With GW (G0W0 from LDA), we obtain for SnSiO4 (Cmmm) (+1% biaxial strain in the (010) plane) a calculated min. direct gap of 3.960 eV.
Calculations on tetragonal AlNbO4 (P-4m2) with r2SCAN0 yield a calculated min. direct gap of 4.758 eV.
Calculations on a sheet of MgCdCl4 (+2% uniaxial strain in its plane, at right angles to a shortest lattice vector, other dimensions held) with PBEsol yield a calculated min. direct gap of 4.317 eV.
With rSCAN, we obtain for cubic ordered PbSe0.75S0.25 (Pm-3m) a calculated min. direct gap of 0.476 eV.
Calculations on trigonal Al3PAsSb (P3m1) with HSE06 yield a calculated min. direct gap of 1.296 eV.
Calculations on hexagonal ordered GaSe0.5S0.5 (P-6m2) with PBE+D3(BJ) yield a calculated min. direct gap of 1.041 eV.
With r2SCAN+rVV10, we obtain for trigonal ordered In0.25Ga0.75Se0.75S0.25 (P3m1) ((0001) in-plane biaxial strain of -1.6%) a calculated min. direct gap of 1.477 eV.
Calculations on orthorhombic PbSe (Cmcm) (at a pressure of 2 GPa) with HSE06@PBE (remark: doubtful: the k-points may have missed a band edge, or a crossing of bands) yield a calculated min. direct gap of 1.103 eV. In the lab, PbSe (rocksalt, Fm-3m) at ambient pressure shows a smallest direct gap of 0.29 eV (300 K, direct).
With HSE06@PBE, we obtain for monoclinic ordered ZnS0.75Te0.25 (Cm) a calculated min. direct gap of 1.778 eV.
With HSE03, we obtain for trigonal Mg2CdZn3O6 (P3m1) ((11-20) in-plane biaxial strain of +2.4%) a calculated min. direct gap of 2.476 eV.
With HSE06@PBE, we obtain for 2H-LiNbS2 (P63/mmc) a calculated min. direct gap of 2.033 eV.
Calculations on rhombohedral ordered AlP0.5As0.5 (R3m) with PBEsol yield a calculated min. direct gap of 2.123 eV.